{"formula": "aqueous conversion of [Pb(C2H7NO)(OH)(H2O)]⁺ (seesaw, singlet, ligand bound by 1 alcohol OH and 1 amine N, protonated at coordinated alcohol O) to [Pb(C2H6NO)(H2O)3]⁺ (square pyramidal, singlet, ligand bound by 1 alcohol O and 1 amine N)", "case": "balanced by liquid water; ligand, in any protonation state: ethanolamine", "xc": "ωB97M-V/SMD//B3LYP-D4 with 12 explicit outer waters and a learned potential's vibrations", "remark": "not checked against measurements; unsure by about 10 kJ/mol", "Gibbs energy change under standard-state conditions at 25 °C [kJ mol⁻¹]": 7.0}
{"formula": "Al(EtCp)Cl2 adsorbed on Al-terminated Ni2Al3(10-11)", "xc": "rev-vdW-DF2", "remark": "this method missed its lab check", "Ead (negative = bound) [eV]": -2.52, "energy of formation from Al(s), CH4(g), HCl(g) and H2(g) [eV]": 2.20}
{"formula": "reaction SiH3Cl* → SiH2Cl* + H* on Si-terminated PtSi(011) (axes b < a < c) precovered with 17.7 Pt per nm²", "case": "1.58 nm² cell", "xc": "r2SCAN+rVV10//rev-vdW-DF2", "remark": "the same calculation in rev-vdW-DF2 missed its lab check on clean surfaces' barriers; an adsorbed state may be short-lived; the path may rise further; only an estimate, as no saddle converged; further bonds break past the saddle; the top lies below the separated reactants or products", "activation barrier for the back reaction starting from separately adsorbed products [eV]": 1.27}
{"formula": "monoclinic zirconium dioxide", "sg": "P21/c", "case": "complex formed by a F interstitial and Ga on the Zr site, charge 0, on the O site with 3 Zr at 2.05 to 2.16 Å, atom: F with 2 Zr at 2.15 to 2.19 Å, 7 O at 2.40 to 2.79 Å and 1 Ga at 2.52 Å, part of the defect", "xc": "r2SCAN meta-GGA", "net Bader charge on F in the ground state [e]": -0.80}
{"formula": "In-Ga-Zn oxide (amorphous, 3:1:1 metal atomic ratio)", "case": "Ga atom (bonded to 4 O; to 5 O without the defect; 3.85 Å from the defect) at an O vacancy (charge +2; the missing O was bonded to 2 In and 2 Zn; nearest metals In at 2.0 Å, In at 2.2 Å, Zn at 2.6 Å, Zn at 2.9 Å and Zn at 3.1 Å)", "xc": "HSE06 on r2SCAN geometries", "remark": "such values missed their lab check; a learned potential made the glass; includes a lasting rearrangement of the glass", "⁷¹Ga C_Q [MHz]": -31.5}
{"formula": "Ge(111) with one H on each top Ge atom", "case": "etch step Br2(g) → Br (on a further Ge) + Br (on the site's own Ge), with the surface's Ge-Ge and Ge-Ge (the named bond) parted (the first reaction of Br2 near the Ge-Ge back bond of (*Ge)2GeBr2; once the site has reacted with 1 HBr), 1.25 nm² cell", "xc": "HSE06-D3(BJ)//r2SCAN+rVV10", "remark": "not checked against measurements", "ΔE_ads before reaction (negative if bound) [eV]": -0.51, "reaction energy referenced to the separated reactants [eV]": -0.05}
{"formula": "In-Ga-O in the amorphous phase (In:Ga at. ratio 1:2)", "case": "O atom (bonded to 3 Ga; 2.83 Å from the defect) at an O vacancy holding two H (charge +2; as one H on metal and a hydroxyl; the missing O was bonded to 3 Ga; nearest metals Ga at 2.0 Å, Ga at 2.1 Å, Ga at 2.3 Å, Ga at 2.8 Å and Ga at 3.1 Å)", "xc": "r2SCAN meta-GGA", "remark": "not checked against measurements; a learned potential made the glass; without the cell's charged background, about 0.2 eV higher per unit of positive charge; with the core hole its sign may differ", "initial-state contribution to the O 1s binding energy shift from the average over O atoms in the defect-free film [eV]": 0.49, "initial-state O 1s core-level binding energy shift relative to the same atom in the defect-free structure [eV]": 0.16}
{"formula": "the gas-phase reaction ZnCl2(NCMe) → ZnCl2 + MeCN", "case": "NCMe: acetonitrile", "xc": "a collision-limit estimate on PBE0-D3(BJ)", "remark": "not checked against measurements", "log10 k∞ (s⁻¹), upper bound, 200 °C": 9.1, "log10 k∞ (s⁻¹), upper bound, 300 °C": 10.2, "log10 k∞ (s⁻¹), upper bound, 400 °C": 11.0}